DFT results

| Crystal | Space group | Case | Theory | Remark | log₁₀ Keq for the pairing reaction X + Y ⇌ XY at 100 °C (dilute limit, concentrations normalized per host atom) | log₁₀ Keq for the pairing reaction X + Y ⇌ XY at 400 °C (dilute limit, concentrations normalized per host atom) |
|---|---|---|---|---|---|---|
| Cu | Fm-3m, no. 225 | Zr_Cu-O_i pair, 108-atom host supercell | PBEsol on rescaled r²SCAN geometries | not checked against measurements; only an order of magnitude, with no vibrational entropy | 16.1 | 9.2 |
| Al | Fm-3m, no. 225 | Mn-F complex (substitutional Mn and off-center substitutional F on two Al sites), 108-atom host supercell | PBEsol on rescaled r²SCAN geometries | not checked against measurements; takes r2SCAN's k-mesh correction, which is too large for this functional; may include binding to the vacancy beside F; may not be converged with the k-mesh; only an order of magnitude, with no vibrational entropy | 2.2 | 1.7 |
| Mo | Im-3m | Al-C pair (Al on Mo's site and interstitial C), 108-site supercell | RPBE on rescaled r²SCAN geometries | not checked against measurements; the interaction reaches far, so further shells and periodic images may matter; only an order of magnitude, with no vibrational entropy | 5.0 | 2.9 |
| NiSi | Pnma, no. 62 | Al–O complex, with Al substituting for Si and O sitting off-center in the Ni vacancy,, isostructural with MnP, 96 atomic sites per supercell | r²SCAN | not checked against measurements; may include binding to the vacancy beside O; only an order of magnitude, with no vibrational entropy | 9.7 | 5.6 |
| Ir | Fm-3m, no. 225 | interstitial-interstitial C–N complex, 108-atom host supercell | PBEsol on rescaled r²SCAN geometries | not checked against measurements; may not be converged with the cell's size; only an order of magnitude, with no vibrational entropy | 1.7 | 1.4 |
| Ru | P63/mmc, no. 194 | pair of Al atoms, each substituting for Ru,, 96-atom host supercell | RPBE on rescaled r²SCAN geometries | not checked against measurements; the interaction reaches far, so further shells and periodic images may matter; only an order of magnitude, with no vibrational entropy | 2.0 | 1.5 |
| Co | Fm-3m, no. 225 | pair of O atoms occupying interstitial sites, 108-atom host supercell | RPBE on rescaled r²SCAN geometries | not checked against measurements; only an order of magnitude, with no vibrational entropy | 3.7 | 2.4 |
| Ag | Fm-3m | In-Pt pair (In on Ag's site and Pt on Ag's site), 108-site supercell | r²SCAN | not checked against measurements; only an order of magnitude, with no vibrational entropy | 2.8 | 2.0 |
| CuAl2 | I4/mcm, no. 140 | interstitial-interstitial F–O complex, theta-phase crystal structure, 96 atomic sites per supercell | r²SCAN | not checked against measurements; only an order of magnitude, with no vibrational entropy | 5.2 | 3.2 |
| NiAl | Pm-3m, no. 221 | N-O pair (both atoms off-center substitutionals on Ni sites), isostructural with CsCl, 108 atomic sites per supercell | RPBE on rescaled r²SCAN geometries | not checked against measurements; may include binding to the vacancies beside the guests; the two sharing one site, which wasn't tried, may be lower; the interaction reaches far, so further shells and periodic images may matter; only an order of magnitude, with no vibrational entropy | 16.2 | 8.8 |